Calculations on As substituting for Mo in BaMoO4 (C2/c) (1 in 4) with B3LYP yield a calculated widest DOS gap near the Fermi level E_F of 4.286 eV, a calculated energy separation between the highest filled and lowest empty states of 1.187 eV, a total magnetization of the cell of 1 μ_B and a maximum atom-resolved spin moment of 0.216 μ_B. Measurements on undoped BaMoO4 (scheelite, I41/a) find an optical gap of 4.47 eV (powder, ball-milled 30 min at 850 rpm, crystallite size 27 nm, UV-Vis absorption).